First-principles data

With PBEsol, we obtain for moissanite-6H (silicon carbide) (initially P63mc) a relative energy E_rel (reference: P3m1 structure) of -0.22 meV per atom.